Computed values

Q: What does SevenNet-l3i5 (machine-learned potential) give for CuPS3 in P42/mnm (at 2 GPa)?
A: The volume per atom is 20.2 Å³/atom.

Q: What does PET-MAD-S 1.6+D3(BJ) (machine-learned potential) give for ZrSn2S4Se2 in C2/m (+1.5% biaxial strain in the (001) plane)?
A: The energy relative to the unstrained structure is 4.498 meV atom⁻¹ and the mean in-plane stress (negative in compression) is 1.971 GPa.